{"compound": "Na2Mg2SbP", "space_group": "P4mm", "method": "r2SCAN", "electron mass (in the ab plane) [m_e]": 0.28, "electron mass (along c) [m_e]": 0.45}
{"compound": "K3CuF6", "space_group": "P-1", "method": "r2SCAN", "mean Bader basin volume (K) [Å³]": 19.5, "mean Bader basin volume (Cu) [Å³]": 7.0, "mean Bader basin volume (F) [Å³]": 15.7}
{"compound": "BaCaV2O7", "space_group": "Pnma", "method": "r2SCAN", "nearest neighbours (V–O) [Å]": 1.64, "nearest neighbours (Ca–O) [Å]": 2.29, "nearest neighbours (Ba–O) [Å]": 2.66}
{"compound": "K3PaF7", "space_group": "Cm", "method": "HSE06", "computed least direct gap [eV]": 3.02}
{"compound": "Mg5Ge3", "space_group": "I4/mcm", "method": "r2SCAN", "mean interband ε2 from 800 to 2500 nm": 23}
{"compound": "Ni6SnAs", "space_group": "P4/mmm", "method": "r2SCAN", "electrons per atom (filled shells, As 4s)": 1.7, "band centre from the Fermi level (filled shells, As 4s) [eV]": -12.83, "electrons per atom (filled shells, As 4p)": 3.7, "band centre from the Fermi level (filled shells, As 4p) [eV]": -5.90}
{"compound": "CaZn4Ge3", "space_group": "P4/mmm", "method": "r2SCAN", "wavelength (dip in reflectance) [nm]": 600, "reflectance (dip in reflectance) [%]": 52}
{"compound": "TiRu3O8", "space_group": "Immm", "method": "r2SCAN", "electrons per atom (filled shells, Ti 3d)": 1.9, "band centre from the Fermi level (filled shells, Ti 3d) [eV]": -4.72, "electrons per atom (filled shells, Ru 4d)": 5.9, "band centre from the Fermi level (filled shells, Ru 4d) [eV]": -3.70, "electrons per atom (filled shells, O 2p)": 4.8, "band centre from the Fermi level (filled shells, O 2p) [eV]": -4.72}
{"compound": "Ca2MgAu", "space_group": "P4/mmm", "method": "r2SCAN", "remark": "metallic, and in good metals electrons carry most of the heat", "bulk over shear modulus": 2.01, "longitudinal sound speed [km/s]": 3.53, "transverse sound speed [km/s]": 1.93, "mean sound speed [km/s]": 2.15, "Debye temperature [K]": 213, "minimum lattice thermal conductivity [W/(m K)]": 0.46}
{"compound": "Ca3Zn4Ge4", "space_group": "Immm", "method": "r2SCAN", "reflectance (450 nm) [%]": 59, "reflectance (550 nm) [%]": 55, "reflectance (633 nm) [%]": 53, "reflectance (650 nm) [%]": 52}
{"compound": "VCoP", "space_group": "Pnma", "method": "HSE06", "computed least direct gap [eV]": 0.59}
{"compound": "Pd3CuZn2", "space_group": "P4/mmm", "method": "r2SCAN", "mean Bader charge (Pd) [e]": -0.40, "mean Bader charge (Cu) [e]": 0.22, "mean Bader charge (Zn) [e]": 0.49}